We ran WC on TlCdI3 [Cmcm] (remark: doubtful) and found that its electron effective mass is 0.91 electron masses.